DFT results

pristine Al(111), ordered monolayer of the thiol C11H24OS (R-SH → RS* + ½ H2, R = 11-hydroxyundecyl), molecular coverage 4.84 nm⁻², 1 per periodic cell; r²SCAN+rVV10 on rev-vdW-DF2 geometries (remark: not checked against measurements; a thicker slab binds a little more weakly); grafting energy per molecule from the vapour onto the ungrafted surface (favourable when negative): -2.02 eV
bare rutile TiO2(110), ordered monolayer of the thiol C6H6S (R-SH → RS* + H*, R = phenyl, H* on a surface anion), 3.49 molecules per nm², 2 per cell; rev-vdW-DF2 (remark: not checked against measurements; sensitive to the slab's thickness; protons moved, so the layer isn't quite the equation's product); grafting energy per molecule from the vapour onto the ungrafted surface (favourable when negative): -1.05 eV; grafting energy per unit area from the vapour onto the ungrafted surface (negative = favourable): -3.6 eV/nm²
pristine Ir(111), ordered monolayer of the thiol C6H5F9S (R-SH → RS* + ½ H2, R = 1H,1H,2H,2H-perfluorohexyl), molecular coverage 2.62 nm⁻², 1 per periodic cell; BEEF-vdW on rev-vdW-DF2 geometries (remark: not checked against measurements; a thicker slab probably binds a little more strongly); grafting energy per molecule from the vapour onto the ungrafted surface (favourable when negative): -1.88 eV
bare monoclinic ZrO2(-111), ordered monolayer of the thiol C6H5F9S (R-SH → RS* + H*, R = 1H,1H,2H,2H-perfluorohexyl, H* on a surface anion), 3.38 molecules per nm², 3 per cell; r²SCAN+rVV10 on rev-vdW-DF2 geometries (remark: not checked against measurements; protons moved, so the layer isn't quite the equation's product); grafting energy per molecule from the vapour onto the ungrafted surface (favourable when negative): -1.89 eV
bare WC(0001), ending in W, ordered monolayer of the carboxylic acid C7H6O2 (R-COOH → RCOO* + ½ H2, R = phenyl), molecular coverage 4.55 nm⁻², 2 per periodic cell; optB88-vdW on rev-vdW-DF2 geometries (remark: not checked against measurements); grafting energy per molecule from the vapour onto the ungrafted surface (favourable when negative): -2.63 eV
bare RuAl(110) surface, ordered monolayer of the carboxylic acid C13H26O2 (R-COOH → RCOO* + ½ H2, R = dodecyl), molecular coverage 5.32 nm⁻², 2 per periodic cell; optB88-vdW on rev-vdW-DF2 geometries (remark: not checked against measurements; r2SCAN+rVV10's magnetism here may be an artefact); grafting energy per molecule from the vapour onto the ungrafted surface (favourable when negative): -2.82 eV
bare TiN(100) surface, ordered monolayer of the carboxylic acid C7H5F9O2 (R-COOH → RCOO* + ½ H2, R = 1H,1H,2H,2H-perfluorohexyl), molecular coverage 2.8 nm⁻², 1 per periodic cell; optB88-vdW on rev-vdW-DF2 geometries (remark: not checked against measurements); grafting energy per molecule from the vapour onto the ungrafted surface (favourable when negative): -2.97 eV
hydroxylated wurtzite ZnO(0001), with 5.6 bridging OH per nm², ordered monolayer of the silanetriol C10H7F17O3Si (O-H* + R-Si(OH)3 → O-Si(OH)2R* + H2O, R = 1H,1H,2H,2H-perfluorodecyl), molecular coverage 3.7 nm⁻², 2 per periodic cell; BEEF-vdW on rev-vdW-DF2 geometries (remark: not checked against measurements; the polar slab has an unscreened field; the silanes aren't cross-linked; protons moved, so the layer isn't quite the equation's product; includes a rearrangement of the surface); grafting energy per molecule from the vapour onto the ungrafted surface (favourable when negative): -1.84 eV
bare tetragonal SrTiO3(001), TiO2-ended, ordered monolayer of the thiol C12H26S (R-SH → RS* + H*, R = dodecyl, H* on a surface anion), molecular coverage 3.3 nm⁻², 1 per periodic cell; rev-vdW-DF2 (remark: not checked against measurements); grafting energy per molecule from the vapour onto the ungrafted surface (favourable when negative): -1.89 eV; grafting energy per unit area from the vapour onto the ungrafted surface (negative = favourable): -6.3 eV/nm²
bare Pt(111), ordered monolayer of the alcohol C10H5F17O (R-OH → RO* + ½ H2, R = 1H,1H,2H,2H-perfluorodecyl), 3 molecules per nm², 1 per cell; optB88-vdW on rev-vdW-DF2 geometries (remark: not checked against measurements); grafting energy per molecule from the vapour onto the ungrafted surface (favourable when negative): -0.68 eV
bare NiAl(110) surface, ordered monolayer of the amine C6H7N (R-NH2 → RNH2*, R = phenyl), molecular coverage 3.46 nm⁻², 2 per periodic cell; rev-vdW-DF2 (remark: not checked against measurements); grafting energy per molecule from the vapour onto the ungrafted surface (favourable when negative): -0.98 eV; grafting energy per unit area from the vapour onto the ungrafted surface (negative = favourable): -3.4 eV/nm²; surface work function prior to functionalisation: 4.91 eV
pristine Ru(10-10), ordered monolayer of the carboxylic acid C5H10O2 (R-COOH → RCOO* + ½ H2, R = butyl), molecular coverage 3.49 nm⁻², 2 per periodic cell; r²SCAN+rVV10 on rev-vdW-DF2 geometries (remark: not checked against measurements); grafting energy per molecule from the vapour onto the ungrafted surface (favourable when negative): -2.20 eV; surface work function prior to functionalisation: 4.83 eV
bare Nb(110), ordered monolayer of the thiol C12H26S (R-SH → RS* + ½ H2, R = dodecyl), 5.21 molecules per nm², 2 per cell; optB88-vdW on rev-vdW-DF2 geometries (remark: not checked against measurements); grafting energy per molecule from the vapour onto the ungrafted surface (favourable when negative): -3.84 eV
pristine Ni(111), ordered monolayer of the carboxylic acid C12H25NO2 (R-COOH → RCOO* + ½ H2, R = 11-aminoundecyl), molecular coverage 3.85 nm⁻², 1 per periodic cell; optB88-vdW on rev-vdW-DF2 geometries (remark: not checked against measurements); grafting energy per molecule from the vapour onto the ungrafted surface (favourable when negative): -2.33 eV
uncoated hexagonal La2O3 (0001), ordered monolayer of the sulfonic acid C10H5F17O3S (R-SO3H → RSO3* + H*, R = 1H,1H,2H,2H-perfluorodecyl, H* on a surface anion), molecular coverage 2.49 nm⁻², 1 per periodic cell; rev-vdW-DF2 (remark: not checked against measurements; includes a rearrangement of the surface); grafting energy per molecule from the vapour onto the ungrafted surface (favourable when negative): -3.23 eV; grafting energy per unit area from the vapour onto the ungrafted surface (negative = favourable): -8.1 eV/nm²
pristine Cu(111), ordered monolayer of the carboxylic acid C8H8O2 (R-COOH → RCOO* + ½ H2, R = benzyl), molecular coverage 5.21 nm⁻², 2 per periodic cell; r²SCAN+rVV10 on rev-vdW-DF2 geometries (remark: not checked against measurements); grafting energy per molecule from the vapour onto the ungrafted surface (favourable when negative): -0.95 eV; surface work function prior to functionalisation: 4.97 eV